Simulation summary

Task: estimate the DD-RSH-CAM result for the Ce_Sr defect in cubic TiSrO3.
Answer: shortest Ce–O bond length, q = +2 2.26 angstrom, Ce off-site displacement, q = +2 0.33 angstrom, shortest Ce–O bond length, q = +1 2.59 angstrom and Ce off-site displacement, q = +1 0.03 angstrom